[DFT-HSE06] molybdenum(IV) telluride, two-dimensional (2D) nanosheet, 2L, parallel orientation, Te eclipsing Te: E_vac − E_CBM = 3.60 eV